First-principles data

HSE06 hybrid DFT run on O vacancy decorated with 2 F near the interface of Al₂O₃ on an Ga-terminated GaAs(001) substrate, 0.1 Å into the amorphous Al2O3 from interface 1, the upper cation-terminated (001) face of GaAs against Al2O3 (remark: one site in one model; includes a wider rearrangement of the stack; a lower structure may be missing; not checked against measurements) finished: binding energy (positive if bound) relative to 2 separate atoms of interstitial F 5.5 Å into the amorphous Al2O3 (Fermi level at the VBM of GaAs) = 1.35 eV, binding energy (positive if bound) relative to 2 separate atoms of interstitial F 5.5 Å into the amorphous Al2O3 (Fermi level at mid-gap of GaAs) = 1.35 eV, binding energy (positive if bound) relative to 2 separate atoms of interstitial F 5.5 Å into the amorphous Al2O3 (Fermi level at the CBM of GaAs) = 1.35 eV